Relaxed structures from a DFT study of CH3CHCCHCCHCH adsorbed on Co/Si-terminated CoSi2(110)

They can include metastable forms and reference structures, such as a clean host or a free molecule. Learned potentials proposed many of the starting structures, and made any amorphous part.

A slab (C7Co30H7Si60), relaxed in rev-vdW-DF2 with the first 54 atoms held:
104
Lattice="11.3475 0 0 -3.7825 10.6985 0 0 0 25" pbc="T T F"
Co 0 0 6
Si 6.935 0.446 6
Si 9.456 1.337 6
Co 5.043 1.783 6
Si 0.63 2.229 6
Si 3.152 3.12 6
Co -1.261 3.566 6
Si 5.674 4.012 6
Si 8.195 4.904 6
Co 3.783 5.349 6
Si -0.63 5.795 6
Si 1.891 6.687 6
Co -2.522 7.132 6
Si 4.413 7.578 6
Si 6.935 8.47 6
Co 2.522 8.915 6
Si -1.891 9.361 6
Si 0.63 10.253 6
Si 1.261 0.446 7.891
Co 8.195 0.892 7.891
Si 3.783 1.337 7.891
Si 6.304 2.229 7.891
Co 1.891 2.675 7.891
Si 8.826 3.12 7.891
Si 0 4.012 7.891
Co 6.935 4.458 7.891
Si 2.522 4.904 7.891
Si 5.043 5.795 7.891
Co 0.63 6.241 7.891
Si 7.565 6.687 7.891
Si -1.261 7.578 7.891
Co 5.674 8.024 7.891
Si 1.261 8.47 7.891
Si 3.782 9.361 7.891
Co -0.63 9.807 7.891
Si 6.304 10.253 7.891
Co 0 0 9.783
Si 6.935 0.446 9.783
Si 9.456 1.337 9.783
Co 5.043 1.783 9.783
Si 0.63 2.229 9.783
Si 3.152 3.12 9.783
Co -1.261 3.566 9.783
Si 5.674 4.012 9.783
Si 8.195 4.904 9.783
Co 3.783 5.349 9.783
Si -0.63 5.795 9.783
Si 1.891 6.687 9.783
Co -2.522 7.132 9.783
Si 4.413 7.578 9.783
Si 6.935 8.47 9.783
Co 2.522 8.915 9.783
Si -1.891 9.361 9.783
Si 0.63 10.253 9.783
Co 8.207 0.857 11.644
Si 3.782 1.279 11.636
Si 6.341 2.202 11.633
Co 0.579 6.253 11.616
Co 5.691 8.008 11.6
Co -0.634 9.771 11.631
Si 1.273 0.449 11.674
Co 1.954 2.72 11.749
Si 8.826 3.088 11.651
Si 0.003 4.025 11.663
Si 2.523 4.978 11.726
Si 4.988 5.819 11.728
Si 7.591 6.707 11.73
Si 1.276 8.466 11.685
Si 3.764 9.339 11.682
Si 6.337 10.255 11.686
Co 6.925 4.473 11.766
Si -1.332 7.57 11.755
Si 6.888 0.404 13.497
Si 9.478 1.35 13.508
Co 5.037 1.757 13.453
Si 0.563 2.191 13.46
Co -1.251 3.565 13.5
Si 5.609 3.959 13.513
Si 4.512 7.783 13.546
Si 6.833 8.538 13.517
Si -1.828 9.394 13.539
Si 0.648 10.233 13.543
Si 3.227 3.156 13.601
Si 8.257 4.861 13.579
Si -0.639 5.806 13.573
Si 1.653 6.731 13.576
Co 2.52 8.855 13.592
Co -3.746 10.684 13.568
Co 3.686 5.647 13.703
Co 8.753 7.239 13.742
C 5.337 5.075 15.007
C 2.969 4.274 15.086
C 7.72 5.908 15.081
C 6.371 5.913 15.515
H 1.993 4.354 15.576
C 4.044 5.007 15.645
C 8.769 6.663 15.723
H -1.656 6.1 15.918
H 6.135 6.489 16.423
H 3.874 5.616 16.542
H 7.637 8.352 16.501
C 8.474 7.696 16.782
H -1.993 8.329 16.96
H 8.219 7.206 17.741

A slab (C7Co30H7Si60), relaxed in rev-vdW-DF2 with the first 54 atoms held:
104
Lattice="11.3475 0 0 -3.7825 10.6985 0 0 0 25" pbc="T T F"
Co 0 0 6
Si 6.935 0.446 6
Si 9.456 1.337 6
Co 5.043 1.783 6
Si 0.63 2.229 6
Si 3.152 3.12 6
Co -1.261 3.566 6
Si 5.674 4.012 6
Si 8.195 4.904 6
Co 3.783 5.349 6
Si -0.63 5.795 6
Si 1.891 6.687 6
Co -2.522 7.132 6
Si 4.413 7.578 6
Si 6.935 8.47 6
Co 2.522 8.915 6
Si -1.891 9.361 6
Si 0.63 10.253 6
Si 1.261 0.446 7.891
Co 8.195 0.892 7.891
Si 3.783 1.337 7.891
Si 6.304 2.229 7.891
Co 1.891 2.675 7.891
Si 8.826 3.12 7.891
Si 0 4.012 7.891
Co 6.935 4.458 7.891
Si 2.522 4.904 7.891
Si 5.043 5.795 7.891
Co 0.63 6.241 7.891
Si 7.565 6.687 7.891
Si -1.261 7.578 7.891
Co 5.674 8.024 7.891
Si 1.261 8.47 7.891
Si 3.782 9.361 7.891
Co -0.63 9.807 7.891
Si 6.304 10.253 7.891
Co 0 0 9.783
Si 6.935 0.446 9.783
Si 9.456 1.337 9.783
Co 5.043 1.783 9.783
Si 0.63 2.229 9.783
Si 3.152 3.12 9.783
Co -1.261 3.566 9.783
Si 5.674 4.012 9.783
Si 8.195 4.904 9.783
Co 3.783 5.349 9.783
Si -0.63 5.795 9.783
Si 1.891 6.687 9.783
Co -2.522 7.132 9.783
Si 4.413 7.578 9.783
Si 6.935 8.47 9.783
Co 2.522 8.915 9.783
Si -1.891 9.361 9.783
Si 0.63 10.253 9.783
Co 1.882 2.641 11.608
Co 6.933 4.452 11.601
Co 0.638 6.209 11.629
Si 1.251 8.42 11.626
Si 3.816 9.335 11.631
Si 1.226 0.433 11.732
Si 3.802 1.376 11.725
Si 6.25 2.248 11.731
Si 8.826 3.145 11.688
Si -0.022 4.002 11.683
Si 2.542 4.897 11.676
Si 5.04 5.806 11.671
Si 7.586 6.662 11.672
Si -1.245 7.55 11.653
Co 5.718 8.046 11.665
Si 6.317 10.297 11.707
Co 8.146 0.895 11.777
Co -0.634 9.817 11.766
Co 2.537 8.898 13.445
Si 9.523 1.371 13.494
Si 0.65 2.367 13.53
Si 2.962 3.216 13.537
Si 5.766 4.163 13.522
Si -0.617 5.818 13.517
Si 1.915 6.686 13.507
Co 8.832 7.102 13.519
Si 4.38 7.556 13.51
Si 7.006 8.507 13.46
Si 0.713 10.234 13.52
Si 6.862 0.411 13.61
Co 10.073 3.587 13.57
Si 8.16 4.887 13.568
Co 3.806 5.328 13.575
Si -1.874 9.262 13.608
Co -0.01 0.082 13.737
Co 4.923 2.038 13.703
C 4.019 0.587 15.006
C 6.358 1.453 15.086
C -2.141 10.449 15.084
C 2.677 0.621 15.487
C 5.063 1.343 15.65
H 7.062 2.14 15.566
C -3.443 10.474 15.731
H 7.656 8.327 16.068
H 0.138 0.723 16.256
H 2.473 1.271 16.353
H 4.809 1.928 16.543
C 7.377 9.292 16.516
H 6.282 9.324 16.616
H 7.809 9.317 17.534
